Compound & Symmetry & Case & Theory & Mean LTC in 20 nm grains at 300 K from Boltzmann transport calculations using a machine-learned force field [W/mK] \\
\hline
defect chalcopyrite Ga$_2$Te$_4$Zn & - & temperature: 300, grain: 20 & Boltzmann equation in PET-MAD, on a structure that the potential relaxed and DFT didn't & 1.46 \\
Ca$_2$Hf$_7$O$_{16}$ & R-3 & temperature: 300, grain: 20 & Boltzmann equation in PET-MAD, on a structure that the potential relaxed and DFT didn't & 2.31 \\
Ga$_2$GeSe & I-42d & temperature: 300, grain: 20 & Boltzmann equation in PET-MAD, on a structure that the potential relaxed and DFT didn't & 2.443 \\
ZnNiMnO4 & P4322 & temperature: 300, grain: 20 & Boltzmann equation in PET-OMat, on a structure that the potential relaxed and DFT didn't & 3.95 \\
AlN & P6$_3$mc & temperature: 300, grain: 20 & Boltzmann equation in PET-MAD, on a structure that the potential relaxed and DFT didn't & 36.02 \\